sodium ferric sulfate (NaFe(SO4)2) (space group C2/m), evaluated at temperature T = 300 K
functional: r2SCAN+U
frequency below which heat is carried in 100 nm grains (50%): 81 cm-1
frequency below which heat is carried in 100 nm grains (90%): 301 cm-1